cubic AlP, shear strain of +2.25% between the [110] and [001] directions by PET-OMat-S (machine-learned potential) → strain energy 2.142 meV per atom, τ 1.411 GPa
AuO2 [Cmcm], +1.5% equibiaxial strain in (001) by DFT-LDA (remark: doubtful: it relaxed to a cell whose proportions differ from the given one's by over 8%) → strain energy 4.414 meV per atom, mean in-plane stress σ∥ (positive = tensile) 4.007 GPa
InGaS2 [P-6m2], +4.5% biaxial strain in (0001), no Poisson relaxation by MACE-MPA-0+D3(BJ) (machine-learned potential) → strain energy 30.27 meV per atom, mean in-plane stress σ∥ (positive = tensile) 4.091 GPa
CdCu3SnSiO8 [R3m], -3% biaxial strain in (0001), no Poisson relaxation by PET-OMat-S (machine-learned potential) → strain energy 20.90 meV per atom, mean in-plane stress σ∥ (positive = tensile) -10.25 GPa